Calculations on ordered Rb0.75K0.25Cl2 (space group P1) with G0W0+BSE yield a binding energy of the lowest zero-momentum exciton of 2.514 eV, a lowest optically allowed excitonic transition energy of 4.341 eV and an index of refraction n at a wavelength of 589 nm accounting for electron-hole attraction of 1.855. Calculations on CrIr4Ru (space group Amm2) with MACE-MPA-0 (machine-learned potential) yield an atomic volume of 14.0 Å3/atom.